DFT results

1. a Σ19(116) grain boundary in Mo: DFT (r2SCAN) interfacial energy of the grain boundary 2.141 J m⁻², grain boundary expansion 0.320 Å, specific GB resistivity γ 0.824 fΩ m²
2. a (10-12) grain boundary in Ru: r²SCAN (on a learned potential's structure, mesh ang: 32) interfacial energy of the grain boundary 1.02 J m⁻²